formula & case & method & remark & result \\
\hline
clean (0001) surface of ruthenium & band of the symmetric N-C stretch of CH3 bonded to N (one mode per cell) at the reacting site before the step NMe2* + H* → HNMe2 (earlier: HNMe2 dissociates at a bond to H), cell area 1.0 nm² & PBEsol & - & avg. bond length (stretching bonds) 1.457 Å \\
amorphous multicomponent oxide with In, Ga and Zn cations in a mole ratio of 1:3:6 & O atom (bonded to 2 Ga and 2 Zn at 1.86 to 2.10 Å), quenched sample no. 8, free of defects & LAK on r²SCAN geometries & such values missed their lab check; a learned potential made the glass & nuclear quadrupole coupling constant C_Q of ¹⁷O 2.34 MHz \\
Te-site-doped 2H-MoTe$_{2}$ (P63/mmc) with an atomic ratio C/(Te + C) of 2.08% (5.4×10²⁰ cm⁻³) & layered bulk crystal, periodic neutral dopants, pristine r2SCAN+rVV10 cell, no SOC & TASK on r²SCAN+rVV10 geometries & not checked against measurements; other states lie between the host-like edges & theoretical doping-induced band gap change between the host-like band edges 0.096 eV \\
a-InZnO (In:Zn = 1:1) & In atom (bonded to 5 O and 1 H; to 5 O without the defect; 1.93 Å from the defect) at interstitial H (charge -1; as H on metal; nearest metals Zn at 1.6 Å, In at 1.9 Å, Zn at 2.2 Å, In at 3.2 Å and In at 3.2 Å) & LAK on r²SCAN geometries & such values missed their lab check, which had only other elements; a learned potential made the glass; usually not the lowest form at this charge & nuclear quadrupole interaction constant C_Q(¹¹⁵In) -70 MHz \\